GeSi3O8 (P321), P321 order with 12% unlike pairs
functional: PW91
remark: doubtful: it includes the strain energy of another functional's geometry
energy relative to the P3 order: -5.347 meV/atom